Within r2SCAN, intrinsic part, bands filled at 300 K, rhombohedral Hf₃N (space group R3̄c) is found to have a spin-Hall conductivity (SHC) at the r²SCAN level of -223 ħ/e S/cm and a σSH (r2SCAN, spin ∥ spin current) of 31 ħ/e S/cm.